| compound | symmetry | theory | remark | E_g (paramagnetic, frontier-band DMFT) [eV] | long-lived μ_loc (DMFT, frontier bands) [Bohr magnetons] | expt. |
|---|---|---|---|---|---|---|
| orthorhombic CaV2O4 | Fddd, #70 | r2SCAN+DMFT on the frontier bands at 600 K, paramagnetic | - | 1.86 | 2 | CaV2O4 (Pnma): optical gap 0.07 eV (onset of optical conductivity, optical conductivity from reflectivity) |
| orthorhombic SmVO3 | - | r2SCAN+DMFT on the frontier bands at 600 K, paramagnetic | 4f levels left out; 4f moments left out | 1.75 | 2 | - |
| orthorhombic Zn2VO4 | Imma, #74 | r2SCAN+DMFT on the frontier bands at 600 K, paramagnetic | - | 2 | 1 | - |
| calcite-type VBO3 | - | r2SCAN+DMFT on the frontier bands at 600 K, paramagnetic | - | 2.89 | 2 | - |
| rhombohedral CaVO2 | R-3m, #166 | r2SCAN+DMFT on the frontier bands at 600 K, paramagnetic | - | 3.77 | 3 | - |
| SrV4O9 | P4/n | r2SCAN+DMFT on the frontier bands at 600 K, paramagnetic | - | 3.29 | 1 | - |
| tetragonal Mg4VO5 | I4/m, #87 | r2SCAN+DMFT on the frontier bands at 600 K, paramagnetic | - | 6.3 | 3 | - |
| tetragonal GeMoO4 | I4_1md, #109 | r2SCAN+DMFT on the frontier bands at 600 K, paramagnetic | - | 1.38 | 2 | - |